{"compound": "rhombohedral GaCr4", "space_group": "R-3m", "method": "DFT-r2SCAN", "magnetization M [μ_B/atom]": 0.00}
{"compound": "tetragonal WCu4O5", "space_group": "I-4", "method": "r2SCAN+rVV10", "magnetization M [μ_B/atom]": 0.00}
{"compound": "orthorhombic CaB3O6H", "space_group": "Pna21", "method": "DFT-r2SCAN", "magnetization M [μ_B/atom]": 0.00}
{"compound": "monoclinic PtFeNaO4", "space_group": "P21/c", "method": "r2SCAN+U", "magnetization M [μ_B/atom]": 0.00}
{"compound": "rhombohedral PdLi2Si", "space_group": "R-3m", "method": "DFT-r2SCAN", "magnetization M [μ_B/atom]": 0.00}
{"compound": "hexagonal Sc3N2Se", "space_group": "P63/mmc", "method": "DFT-r2SCAN", "magnetization M [μ_B/atom]": 0.00}
{"compound": "tetragonal Al2BeSiO6", "space_group": "I41/amd", "method": "DFT-r2SCAN", "magnetization M [μ_B/atom]": 0.00}
{"compound": "FeRhO3", "space_group": "R-3", "method": "r2SCAN+U", "magnetization M [μ_B/atom]": 0.00}
{"compound": "cubic Bi3In4", "space_group": "I-43d", "method": "r2SCAN+rVV10", "magnetization M [μ_B/atom]": 0.00}
{"compound": "monoclinic Ti2LaSrO5N", "space_group": "Pc", "method": "HSEsol", "magnetization M [μ_B/atom]": 0.00}
{"compound": "tetragonal Fe2CdF6", "space_group": "P42/mnm", "method": "r2SCAN+U", "magnetization M [μ_B/atom]": 0.00}
{"compound": "trigonal SnPbSb2Te2", "space_group": "P3m1", "method": "r2SCAN+rVV10", "magnetization M [μ_B/atom]": 0.00}
{"compound": "tetragonal TiMgCu2S4", "space_group": "P-42m", "method": "DFT-r2SCAN", "magnetization M [μ_B/atom]": 0.00}
{"compound": "trirutile ferrous tantalate", "method": "r2SCAN+U", "magnetization M [μ_B/atom]": 0.00}
{"compound": "cubic Zn2NiTi", "space_group": "F-43m", "method": "DFT-r2SCAN", "magnetization M [μ_B/atom]": 0.00}
{"compound": "tetragonal Au8Mg6La3Ca3LiTe6", "space_group": "P4/nmm", "method": "DFT-r2SCAN", "magnetization M [μ_B/atom]": 0.00}
{"compound": "orthorhombic Zn3BaO4", "space_group": "Cmcm", "method": "DFT-r2SCAN", "magnetization M [μ_B/atom]": 0.00}
{"compound": "cubic Na8LiC3N15", "space_group": "Pm-3m", "method": "DFT-r2SCAN", "magnetization M [μ_B/atom]": 0.00}
{"compound": "Fe6Al8Si3Te8", "space_group": "P2/c", "method": "DFT-r2SCAN", "magnetization M [μ_B/atom]": 0.00}
{"compound": "hexagonal AlCu3Li2", "space_group": "P63/mmc", "method": "DFT-r2SCAN", "magnetization M [μ_B/atom]": 0.00}
{"compound": "Sb2O3Cl3", "space_group": "R32", "method": "r2SCAN+rVV10", "magnetization M [μ_B/atom]": 0.00}
{"compound": "Fe3Pd2", "space_group": "P4/mmm", "method": "DFT-r2SCAN", "remark": "the magnetic order is undecided", "magnetization M [μ_B/atom]": 1.87}
{"compound": "Ba2TiO4", "space_group": "P21/c", "method": "r2SCAN+U", "magnetization M [μ_B/atom]": 0.00}
{"compound": "rhombohedral Ni10Ge3O16", "space_group": "R-3m", "method": "r2SCAN+U", "remark": "the magnetic order is undecided", "magnetization M [μ_B/atom]": 0.28}
{"compound": "orthorhombic RhCrMgO4", "space_group": "Imma", "method": "r2SCAN+U", "magnetization M [μ_B/atom]": 0.00}
{"compound": "orthorhombic Os2RuHf3", "space_group": "Cmcm", "method": "DFT-r2SCAN", "magnetization M [μ_B/atom]": 0.00}
{"compound": "monoclinic AlInCd2Cs2Te6", "space_group": "C2/c", "method": "DFT-HSE06", "magnetization M [μ_B/atom]": 0.00}
{"compound": "rhombohedral Cu3K2O2I", "space_group": "R-3m", "method": "DFT-r2SCAN", "magnetization M [μ_B/atom]": 0.00}
{"compound": "RhTiTaO6", "space_group": "P42nm", "method": "r2SCAN+U", "magnetization M [μ_B/atom]": 0.00}
{"compound": "orthorhombic V2BN", "space_group": "Cmcm", "method": "DFT-r2SCAN", "magnetization M [μ_B/atom]": 0.00}
{"compound": "delafossite silver aluminium oxide", "space_group": "R-3m", "method": "DFT-HSE06", "magnetization M [μ_B/atom]": 0.00}
{"compound": "cubic Zr3Tl4Te8", "space_group": "P4132", "method": "r2SCAN+rVV10", "magnetization M [μ_B/atom]": 0.00}